4H-silicon carbide, Zr_C, 4H structure, zirconium relaxes away from the quasi-cubic carbon site, net charge +1, 1 electron unpaired, 1 × 10^20 defects/cm^3, ignoring scattering by free carriers; r2SCAN + T-matrix and Boltzmann transport (remark: this method missed its lab check on dopants that give free carriers; the defect's scattering is probably a little low; leaves out scattering by the defect's spin or reorientation); average phonon-defect scattering rate at 2 THz 1.1 ns⁻¹; average phonon-defect scattering rate at 3 THz 9.0 ns⁻¹; average phonon-defect scattering rate at 4 THz 120 ns⁻¹; average phonon-defect scattering rate at 6 THz 210 ns⁻¹; average phonon-defect scattering rate at 8 THz 230 ns⁻¹; average phonon-defect scattering rate at 12 THz 250 ns⁻¹